| Crystal | System | Theory | Remark | Stable charge with the Fermi level at the VBM of orthorhombic HfO2 [e] | Stable charge with the Fermi level at the CBM of orthorhombic HfO2 [e] |
|---|---|---|---|---|---|
| single oxygen vacancy near the interface between (100)-oriented orthorhombic HfO<sub>2</sub> and the amorphous SiO<sub>2</sub> beneath it | 5.7 Å into the orthorhombic HfO2 from interface 2, at a site bonded to 3 Hf | TASK | one site in one model; shallow levels aren't counted; a nearby site is lower; a lower state of another sort isn't counted | 2 | -2 |